Computed values

Task: estimate the r2SCAN+U result for Sr3WO6 (P21/c).
Answer: mean atomic volume 14.8 A^3/atom

Task: estimate the HSE06 result for MoTa2TiSr2O12 (P3).
Answer: mean atomic volume 14.1 A^3/atom

Task: estimate the r²SCAN result for La3Pd2O6 (I4/mmm).
Answer: mean atomic volume 14.7 A^3/atom

Q: What does r²SCAN give for ZnCdSb4 (P4_1)?
A: The mean atomic volume is 33.5 A^3/atom.

Task: estimate the r²SCAN result for Cu2Pd3 (I4/mmm).
Answer: mean atomic volume 13.6 A^3/atom

Q: What does r²SCAN give for Sn9TiO20 (C2/m)?
A: The mean atomic volume is 11.9 A^3/atom.

Task: estimate the r2SCAN+U result for VO2F (Cmc2_1).
Answer: mean atomic volume 13.4 A^3/atom

Q: What does r²SCAN give for Bi4Co4Hf3Sc2CaTe2 (P3m1)?
A: The mean atomic volume is 21.9 A^3/atom.